Formula  Space group  System  Theory  Remark  Result
CrTi2ZrC4  C2/m, no. 12  -  LDA  -  density of states within about 0.2 eV of the Fermi level 0.495 states/eV per atom; spin polarisation near the Fermi level 27.04 %; largest spin moment on one atom 0.719 μB
TaCaO3  Pm-3m, no. 221  +1.5% uniaxial strain along [110]  GGA-PBEsol  -  density of states within about 0.2 eV of the Fermi level 0.227 states/eV per atom; energy relative to the unstrained cell 0.735 meV/atom; uniaxial stress, positive in tension 1.318 GPa
NiCu4  C2/m  -  LDA  -  density of states within about 0.2 eV of the Fermi level 0.429 states/eV per atom
Y6GaAlC2  P4/mmm  -  GGA-PBEsol  doubtful  density of states within about 0.2 eV of the Fermi level 0.263 states/eV per atom
CdSnSeTe  P4/mmm, no. 123  on the lattice of SnGeSeTe  LDA  -  density of states within about 0.2 eV of the Fermi level 0.225 states/eV per atom; mean Fermi velocity 7.211 10⁵ m/s
Mo3TiN4  P-6m2, no. 187  +3% biaxial strain in the (11-20) plane  GGA-PBE  -  density of states within about 0.2 eV of the Fermi level 0.463 states/eV per atom; energy relative to the unstrained cell 37.03 meV/atom; mean in-plane stress, positive in tension 19.11 GPa
Zr3TiN4  P4/mmm  +1.5% biaxial strain in the (001) plane  LDA (VWN)  -  density of states within about 0.2 eV of the Fermi level 0.383 states/eV per atom
rock-salt ZrN  Fm-3m  +1% biaxial strain in the (001) plane  GGA-PBE  -  density of states within about 0.2 eV of the Fermi level 0.347 states/eV per atom; mean Fermi velocity 9.795 10⁵ m/s; energy relative to the unstrained cell 4.199 meV/atom; mean in-plane stress, positive in tension 5.605 GPa